crystal	case	functional	Cl-centred 3p character of the orbital holding the additional electron in the fragmented anion [%]	Ge-centred 4s character of the orbital holding the additional electron in the fragmented anion [%]	Ge-centred 4p character of the orbital holding the additional electron in the fragmented anion [%]	RMS radius of the excess-electron orbital in the fragmented anion [Å]
gaseous GeCl4(NH3)	name: amminetetrachlorogermanium	ωB97M-V//ωB97X-D3(BJ)	53	32	10	2.3